Simulation summary

Crystal, Case, Theory, Remark, Transition level above valence band of 4H-SiC (+2/+1) [eV]
interstitial C near the interface of nitrided SiO2 on the polar faces of 4H-SiC, "0.6 Å into the amorphous SiO2 from interface 2, the C face, (000-1), of 4H-SiC against nitrided SiO2, bonded to 2 C at charge +2, bonded to 1 C + 3 Si at charge -2", HISS, one site in one model; one charge is only metastable; includes a wider rearrangement of the stack; the defect moves or rebonds away from this site; not converged with the cell's size; its depth differs with its charge; the same calculation in HSE06 missed its lab check, -1.41